α-cristobalite SiO2(101) with 4.9 single silanols per nm², band of the Si-O stretch of OH bonded to Si (mixed with the motion of the slab's own bonds; bend of OH bonded to Si; the higher in wavenumber of 2 such; 3 modes per cell) at the reacting site before the step O-SiMe3* + [AlMe2(OiPr)]2 → O-Al2Me3(OiPr)2* + SiMe4 (earlier: SiMe3(NMe2) binds at O-H and loses NMe2 as HNMe2), 1.6 nm² cell / r²SCAN+rVV10 (remark: not checked against measurements) / per-cell infrared absorption intensity for light polarized normal to the surface: 14 km/mol
β-Si3N4(0001) with 6.0 NH2 and 6.0 NH per nm², band of the torsion of NH2 bonded to Si (mixed with the wag of NH2 bonded to Si; bend of NH bonded to two Si; one mode per cell) at the reacting site after the step N-HfCl(NH2)2* + NH3 → N-Hf(NH2)3* + HCl (earlier: HfCl4 binds at N-H and loses Cl as HCl, then NH3 replaces the grafted group's Cl with NH2, releasing HCl (twice)), 1.5 nm² cell / rev-vdW-DF2 (remark: not checked against measurements; the product may have lower forms; less sure, as it couples to atoms that were held) / per-cell infrared absorption intensity for light polarized normal to the surface: 0.1 km/mol
uncovered amorphous InGaZnO4, band of the umbrella of CH3 bonded to Al (the higher in wavenumber of 2 such; one mode per cell) at the reacting site before the step AlMe2* → AlMe* + Me* (earlier: AlMe3 monomer dissociates at its bond to Me), in-plane cell area of 1.2 nm² / DFT-PBEsol (remark: not checked against measurements; one small patch, and a learned potential made the glass) / per-cell infrared absorption intensity for light polarized normal to the surface: 0.6 km/mol
clean Ru(0001) surface, band of the Ta-N stretch of N bonded to two C and Ta (2 modes per cell) at the reacting site after the step Ta(NMe2)5 → Ta(NMe2)4* + NMe2*, in-plane cell area of 1.0 nm² / DFT-PBEsol (remark: not checked against measurements; another conformer than in r2SCAN+rVV10; the product may have lower forms) / per-cell infrared absorption intensity for light polarized normal to the surface: 2.3 km/mol
bare Si0.5Ge0.5(001)-2×1, band of the symmetric As-H stretch of AsH2 bonded to Si (one mode per cell) at the reacting site after the step AsH3(g) → AsH2* + H* (at the two atoms of one dimer (bare Si and bare Si)), in-plane cell area of 2.5 nm² / r²SCAN+rVV10 (remark: not checked against measurements; the product may have lower forms) / per-cell infrared absorption intensity for light polarized normal to the surface: 0.0 km/mol
otherwise H-passivated Si(001)-(2×1) surface, band of the Si-Si stretch of SiH3 bonded to Si (mixed with the motion of the slab's own bonds; one mode per cell) at the reacting site after the step Si2H6(g) → SiH3* + SiH3* (at the two atoms of one dimer (bare Si and bare Ge)), in-plane cell area of 2.4 nm² / DFT-PBEsol (remark: not checked against measurements; the product may have lower forms) / per-cell infrared absorption intensity for light polarized normal to the surface: 0.0 km/mol
bare Si0.75Ge0.25(001)-2×1, band of the rock of PH2 bonded to Si (one mode per cell) at the reacting site after the step PH3(g) → PH2* + H* (at the two atoms of one dimer (bare Si and bare Si)), in-plane cell area of 2.4 nm² / DFT-PBEsol (remark: not checked against measurements; the product may have lower forms) / per-cell infrared absorption intensity for light polarized normal to the surface: 2.3 km/mol
zinc-blende ZnS(110), with one H2S for each top Zn, a third of them split into SH and H, band of the bend of SH bonded to Hf and Zn (the 4th highest in wavenumber of 4 such; one mode per cell) at the reacting site after the step S-H* + HfCl4 → S-HfCl3* + HCl, 1.2 nm² cell / r²SCAN+rVV10 (remark: not checked against measurements; the product may have lower forms; less sure, as it couples to atoms that were held) / per-cell infrared absorption intensity for light polarized normal to the surface: 1.0 km/mol
OH-terminated amorphous HfO2 (6.7 OH nm⁻²), band of the Mo-O stretch of O bonded to Mo (one mode per cell) at the reacting site after the step O-H* + MoO2Cl2 → O-MoO2Cl* + HCl, in-plane cell area of 1.2 nm² / DFT-PBEsol (remark: not checked against measurements; one small patch, and a learned potential made the glass; the product may have lower forms; rough, from few k-points) / per-cell infrared absorption intensity summed over x and y in the surface plane: 17 km/mol
clean Mo(110) surface, band of the symmetric C-H stretch of CH3 bonded to Al (one mode per cell) at the reacting site after the step AlMe2(OiPr) → AlMe(OiPr)* + Me*, in-plane cell area of 1.1 nm² / r²SCAN+rVV10 (remark: not checked against measurements; the product may have lower forms) / per-cell infrared absorption intensity for light polarized normal to the surface: 6.7 km/mol
clean (0001) face of α-phase Al2O3, band of the symmetric C-H stretch of CH3 bonded to Si (2 modes per cell) at the reacting site after the step SiMe2(NMe2)2 → SiMe2(NMe2)* + NMe2*, in-plane cell area of 1.4 nm² / rev-vdW-DF2 (remark: not checked against measurements; other bonds also changed, which the equation doesn't show; the product may have lower forms) / per-cell infrared absorption intensity for light polarized normal to the surface: 12 km/mol
clean Al(111) surface, band of the antisymmetric N-C stretch of CH3 bonded to N (mixed with the rock of CH3 bonded to N; the lower in wavenumber of 2 such; one mode per cell) at the reacting site before the step SiMe3* → SiMe2* + Me* (earlier: SiMe3(NMe2) dissociates at its bond to NMe2), in-plane cell area of 1.1 nm² / DFT-PBEsol (remark: not checked against measurements) / per-cell infrared absorption intensity for light polarized normal to the surface: 0.0 km/mol
bare Si0.25Ge0.75(001)-2×1, band of the Si-H stretch of SiH2 bonded to C and Si (2 modes per cell) at the reacting site after the step SiH3CH3(g) → SiH2CH3* + H* (at the two atoms of one dimer (bare Si and bare Si)), in-plane cell area of 2.5 nm² / DFT-PBEsol (remark: not checked against measurements; the product may have lower forms) / per-cell infrared absorption intensity for light polarized normal to the surface: 18 km/mol
AlN(10-10) with NH2 and H coadsorbed one per site on all first-layer Al and N atoms respectively, band of the scissor of NH2 bonded to Al (the higher in wavenumber of 2 such; 2 modes per cell) at the reacting site after the step N-H* + N-Hf(NH2)3* → (N)2Hf(NH2)2* + NH3 (earlier: HfCl4 binds at N-H and loses Cl as HCl, then NH3 replaces the grafted group's Cl with NH2, releasing HCl (three times)), in-plane cell area of 0.9 nm² / DFT-PBEsol (remark: not checked against measurements; the product may have lower forms) / per-cell infrared absorption intensity for light polarized normal to the surface: 15 km/mol
fully passivated Ge(100)-2×1 with one SH on each dimer atom along one side of the row and one H on each along the other, band of the Ge-S stretch of SH bonded to Ge (2 modes per cell) at the reacting site before the step S-H* + HfCl4 → S-HfCl3* + HCl, in-plane cell area of 1.3 nm² / DFT-PBEsol (remark: not checked against measurements) / per-cell infrared absorption intensity for light polarized normal to the surface: 8.2 km/mol
4H-SiC(0001):OH (1 OH per top Si), band of the antisymmetric Mo-O stretch of O bonded to Mo (mixed with the Si-O stretch of O bonded to Mo and Si; one mode per cell) at the reacting site after the step O-H* + MoO2Cl2 → O-MoO2Cl* + HCl, in-plane cell area of 1.0 nm² / DFT-PBEsol (remark: not checked against measurements; an idealized termination; the product may have lower forms; rough, from few k-points) / per-cell infrared absorption intensity summed over x and y in the surface plane: 190 km/mol